DFT results

* trigonal Hf2TiS2Se4 (P-3m1, #164), V_Ti⁰ center, 36-atom supercell, referenced to the pure elements: DFT (r2SCAN) (remark: doubtful: it includes the strain energy of another functional's geometry) E_form 7.92 eV
* MgLaNiAl, (110)-oriented film, slab thickness of about 8 Å, indexed in the ordered cell, Al atoms nearest the surface replaced with Ga: DFT-PBEsol work function Φ 4.00 eV
* TaWNb2Si4P4 (I4mm): hybrid DFT (HSE06) (remark: doubtful: it includes the strain energy of another functional's geometry) excess enthalpy over a mechanical mixture of P4mm TaNbSi2P2 and P4mm WNbSi2P2 -8.537 meV atom⁻¹
* Cd4ZnSeTe4 (R3m), (11-20) surface, 8.9 Å film: DFT-PBEsol surface formation energy 0.26 J m⁻²
* cubic FeCoAl2(110) surface (Fm-3m, #225), film 4.0 angstroms in thickness: DFT (r2SCAN) magnetization M 0.97 μB per atom
* MgZr6Al (P4/mmm), Sn substituting for Al, 1 in 4: DFT (r2SCAN) unit-cell parameter a 4.445 Å, c 8.848 Å, mean dopant–neighbour distance over the 12 closest atoms 3.139 Å, volume change per atom 0.687 %
* trigonal ordered GaSe0.375S0.625 (P3m1, #156), Se_S⁰ center (site 3 of 5), 48-atom supercell: HSE06+D3 mean radial shift ⟨Δr⟩ of the defect's first neighbours (negative if inward) 0.056 Å, maximum host-atom displacement 0.058 Å
* tetragonal La2Pd3InSi4 (P-4m2, #115), Ag_Pd center (5-fold site), 1 out of 12: hybrid DFT (HSE06) D(E) averaged from about 0.4 eV below to about 0.4 eV above E_F 0.259 states/eV per atom